PET-OMAD-S (machine-learned potential) gives beta-Mg2Si(110) surface (6.7-Å-thick slab) a surface energy of 0.91 J m-2. DFT (LDA) predicts that rutile F2Mg(001) surface [No. 136] (6.0-Å-thick slab) has a surface energy of 1.20 J m-2. PBEsol+D3(BJ) gives the (10-10) surface of wurtzite AlN [P63mc] (5.4 Å film) (remark: doubtful: it includes the strain energy of another functional's geometry) a surface energy of 2.57 J m-2. DFT-PBEsol gives C2GePb3(11-20) surface [No. 156] (5.9-Å-thick slab) a surface energy of -0.09 J m-2. DFT-PBEsol predicts that the (010) surface of TaNbW2Si8 [Cmm2] (4.0 Å film) has a surface energy of 2.44 J m-2. DFT-PBEsol predicts that O4SiSn(100) surface [No. 31] (4.4-Å-thick slab) has a surface energy of 1.76 J m-2. rigid-ion Morse (force field) gives rock salt OSr(001) surface [No. 225] (7.8-Å-thick slab) a surface energy of 0.59 J m-2. DFT-PBEsol predicts that vacancy-ordered double perovskite Cs2I6Sn(111) surface (7.0-Å-thick slab) (remark: doubtful: it includes the strain energy of another functional's geometry) has a surface energy of 0.05 J m-2. DFT-PBE predicts that rock salt CTa(001) surface [No. 225] (13.4-Å-thick slab) has a surface energy of 1.44 J m-2. When CTa (phase not stated) is measured, the mean surface energy is 1.29 J/m² (1373 K). PET-OMAD-S (machine-learned potential) gives alpha′-Ag3In(111) surface [No. 221] (9.8-Å-thick slab) a surface energy of 0.79 J m-2. DFT-PBE gives Mg2Zn(001) surface [No. 15] (5.0-Å-thick slab) a surface energy of 0.59 J m-2. RPBE predicts that AlAsBiIn(11-20) surface [No. 160] (15.6-Å-thick slab) (remark: doubtful: it includes the strain energy of another functional's geometry) has a surface energy of 0.34 J m-2. DFT-PBEsol predicts that Ga2InPSb2(010) surface [No. 44] (6.4-Å-thick slab) has a surface energy of 0.62 J m-2. r2SCAN+D3(BJ)-ATM predicts that AuIrSn2Zr2(11-20) surface [No. 160] (4.5-Å-thick slab) has a surface energy of 1.80 J m-2. PET-OMAD-S (machine-learned potential) predicts that Al4As2GaP3(11-20) surface [No. 160] (3.9-Å-thick slab) has a surface energy of 0.74 J m-2. DFT-PBEsol predicts that Bi2OSr4(100) surface [No. 139] (5.1-Å-thick slab) (remark: doubtful: it includes the strain energy of another functional's geometry) has a surface energy of 0.70 J m-2. DFT-PBEsol gives InN3Sc2(001) surface [No. 71] (19.2-Å-thick slab) a surface energy of 2.75 J m-2. DFT-PBE predicts that anti-CdI2-type OTi2(10-10) surface [No. 164] (15.3-Å-thick slab) (remark: doubtful: it includes the strain energy of another functional's geometry) has a surface energy of 2.64 J m-2. vdW-DF predicts that CdTe(110) surface (11.4-Å-thick slab) (remark: doubtful: it includes the strain energy of another functional's geometry) has a surface energy of 0.29 J m-2. DFT-PBE predicts that the (110) surface of AgCuNiSn [F-43m] (6.7 Å film) has a surface energy of 0.89 J m-2. vdW-DF-C09 predicts that the (100) surface of Pb5S4Se [I4/mmm] (8.3 Å film) (remark: doubtful: it includes the strain energy of another functional's geometry) has a surface energy of 0.57 J m-2. rigid-ion Morse (force field) gives the (010) surface of SnGeO4 [Cmmm] (10.0 Å film) a surface energy of 1.95 J m-2. DFT (LDA) predicts that epsilon-FeSi-type NiSi(001) surface (11.2-Å-thick slab) (remark: doubtful: it includes the strain energy of another functional's geometry) has a surface energy of 1.16 J m-2. RPBE gives the (0001) surface of alpha-quartz GeO2 [P3221] (7.6 Å film) (remark: doubtful: it includes the strain energy of another functional's geometry) a surface energy of 0.89 J m-2. DFT-PBEsol gives the (100) surface of In5P4Sb [I-4m2] (4.3 Å film) a surface energy of 0.51 J m-2. PBEsol+D3(BJ) gives AlH3(010) surface [No. 58] (7.3-Å-thick slab) (remark: doubtful: the cells may differ in a second way, such as a distortion that only some of them made, so their differences needn't come from the stated change) a surface energy of 0.38 J m-2. PET-OMat-S (machine-learned potential) gives rock salt NY(001) surface [No. 225] (7.3-Å-thick slab) a surface energy of 1.02 J m-2. DFT-PBEsol predicts that GaSbTi(100) surface [No. 43] (6.6-Å-thick slab) has a surface energy of 1.41 J m-2. revPBE+D3(BJ) gives CuGeLi2(110) surface [No. 216] (8.5-Å-thick slab) (remark: doubtful: it includes the strain energy of another functional's geometry) a surface energy of 1.68 J m-2. DFT-PBEsol predicts that Ge2MoSi2W(110) surface [No. 99] (4.6-Å-thick slab) (remark: doubtful: it includes the strain energy of another functional's geometry) has a surface energy of 2.15 J m-2. DFT-PBE gives FePd(11-20) surface [No. 166] (6.8-Å-thick slab) a surface energy of 1.66 J m-2. SevenNet-0 (machine-learned potential) gives Be3O4Zn(110) surface [No. 38] (6.4-Å-thick slab) a surface energy of 1.04 J m-2.